Calculations on CoCp2 adsorbed on β-Si3N4(0001) with 6.0 NH2 and 6.0 NH per nm² (coverage 0.67 per nm², intact) with rev-vdW-DF2//r2SCAN+rVV10 (remark: not checked against measurements) yield an adsorption energy E_ads (negative = exothermic) of -0.44 eV.
With rev-vdW-DF2//r2SCAN+rVV10, we obtain for EtNH2 adsorbed on fluorinated monoclinic HfO2(-111), with 18.3 F per nm² (coverage 0.76 per nm², intact) (remark: not checked against measurements; the surface is metastable, as it has a lower form; a bond of the surface opens) an adsorption energy E_ads (negative = exothermic) of -1.48 eV.